formula & space group & system & theory & remark & result \\
\hline
tetragonal WSi$_2$ (tungsten disilicide) & I4/mmm & vacancy-mediated W self-diffusion, self-diffusion, rich limits set by the pure elements or spontaneous vacancies, ignoring other compounds & PBEsol on r2SCAN geometries & the same calculation in r2SCAN missed its lab check; may not be converged with the cell's size; a structure wasn't relaxed in its final electronic state; diffusion in real samples may be far faster & diffusion activation energy at the equilibrium vacancy concentration under W-rich conditions 10.14 eV; diffusion activation energy at the equilibrium vacancy concentration under Si-rich conditions 8.80 eV \\
Br–Pd pair (neutral atoms, isolated) & - & lowest electronic state found, relative to the separate atoms & scalar-relativistic ωB97M-V & not checked against measurements & pair potential V(r) at r = 0.3 Å 9816.1 eV; pair potential V(r) at r = 0.35 Å 6597.6 eV; pair potential V(r) at r = 0.4 Å 4665.7 eV; pair potential V(r) at r = 0.45 Å 3316.4 eV; pair potential V(r) at r = 0.5 Å 2362.8 eV; pair potential V(r) at r = 0.6 Å 1298.1 eV \\